[r2SCAN+rVV10] cubic NbN (100) deposited on tetragonal AlInP2 (100) [zincblende (110)]: shortest film–substrate distance = 1.89 angstrom, interfacial dipole shift = -1.48 eV
[r2SCAN+rVV10] cubic VN (100) deposited on hexagonal BN (0001): shortest film–substrate distance = 3.07 angstrom, interfacial dipole shift = 0.42 eV
[r2SCAN+rVV10] cubic LaTe (100) deposited on ilmenite-type CaSnO3 (0001): shortest film–substrate distance = 2.27 angstrom, interfacial dipole shift = 2.54 eV
[r2SCAN+rVV10] rhombohedral B13C2 (01-12) deposited on cubic ZnS (110): shortest film–substrate distance = 1.92 angstrom, interfacial dipole shift = -0.04 eV
[r2SCAN+rVV10] orthorhombic BaAu2P4 (001) deposited on perovskite GdScO3 (100): shortest film–substrate distance = 1.69 angstrom
[r2SCAN+rVV10] tetragonal TiH2 (101) deposited on cubic Si (100): shortest film–substrate distance = 2.20 angstrom, interfacial dipole shift = -0.63 eV
[r2SCAN+rVV10] delafossite PtCoO2 (0001) deposited on orthorhombic antiperovskite Sr3SiO (010): shortest film–substrate distance = 2.02 angstrom, interfacial dipole shift = 2.98 eV
[r2SCAN+rVV10] orthorhombic TiSi (001) deposited on trigonal Li2ZrF6 (10-11): shortest film–substrate distance = 2.04 angstrom, interfacial dipole shift = 0.42 eV
[r2SCAN+rVV10] tetragonal Ti2N (110) deposited on trigonal TiS2 (0001): shortest film–substrate distance = 2.32 angstrom, interfacial dipole shift = -2.37 eV
[r2SCAN+rVV10] MAX-phase Ti2AlN (10-10) deposited on orthorhombic GaO2H (100): shortest film–substrate distance = 1.89 angstrom, interfacial dipole shift = 0.41 eV
[r2SCAN+rVV10] cubic TaC (100) deposited on monoclinic ZrSe3 (001): shortest film–substrate distance = 2.89 angstrom, interfacial dipole shift = -1.39 eV
[r2SCAN+rVV10] tetragonal CoPt (001) deposited on spinel MgSc2S4 (100): shortest film–substrate distance = 2.27 angstrom, interfacial dipole shift = -1.32 eV
[r2SCAN+rVV10] tetragonal WSi2 (110) deposited on cubic Rb2PtCl6 (111): shortest film–substrate distance = 2.38 angstrom, interfacial dipole shift = -1.48 eV
[r2SCAN+rVV10] monoclinic CuAl (10-1) deposited on hexagonal AlN (10-10): shortest film–substrate distance = 1.86 angstrom, interfacial dipole shift = 0.42 eV
[r2SCAN+rVV10] tetragonal BaTiO3 (100) deposited on tetragonal InGaSb2 (001) [zincblende (100)]: shortest film–substrate distance = 1.97 angstrom
[r2SCAN+rVV10] hexagonal MnSb (10-11) deposited on InSe (0001) (P6_3/mmc): shortest film–substrate distance = 2.54 angstrom, interfacial dipole shift = -1.66 eV
[r2SCAN+rVV10] L21 Co2FeAl (110) deposited on cubic TiNiSn (110): shortest film–substrate distance = 2.44 angstrom, interfacial dipole shift = 0.31 eV
[r2SCAN+rVV10] P-421c Pd4S(001) on P42/nmc ZrO2(001): shortest film–substrate distance = 2.13 angstrom, interfacial dipole shift = -0.21 eV
[r2SCAN+rVV10] tetragonal Sn (100) deposited on hexagonal InN (11-20): shortest film–substrate distance = 2.18 angstrom, interfacial dipole shift = -0.54 eV
[r2SCAN+rVV10] rhombohedral Sb (0001) deposited on orthorhombic BaSiN2 (010): shortest film–substrate distance = 3.67 angstrom, interfacial dipole shift = 2.41 eV
[r2SCAN+rVV10] P63/mmc Zr(10-10) on I4/mmm CaO2(001): shortest film–substrate distance = 1.92 angstrom, interfacial dipole shift = -1.50 eV
[r2SCAN+rVV10] fcc Rh (110) deposited on cubic SiGe (110): shortest film–substrate distance = 2.28 angstrom, interfacial dipole shift = -0.37 eV
[r2SCAN+rVV10] tetragonal TiAl (110) deposited on orthorhombic RuSb2 (010): shortest film–substrate distance = 2.63 angstrom, interfacial dipole shift = -0.45 eV
[r2SCAN+rVV10] fcc Pt (100) deposited on monoclinic CaTiSiO5 (100): shortest film–substrate distance = 2.07 angstrom, interfacial dipole shift = 1.19 eV